Crystal; Space group; System; Method; Result
VSi3C4; P3m1; (11-20) surface, 4.7 Å film; DFT (PBE); net magnetic moment 0.0 μB per atom
ordered LaSe0.75S0.25; Pm-3m, #221; N at the S position, site fraction 1/4; DFT (PBE); density of states within about 0.4 eV of the Fermi level 0.596 states/eV per atom
InGaAsSb; P3m1; -; PET-OMat-S (machine-learned potential); volume 30 Å³ per atom
Si3N4; -; (0001)-oriented film, thickness ≈ 7 Å; DFT (LDA); electron affinity 4.2 eV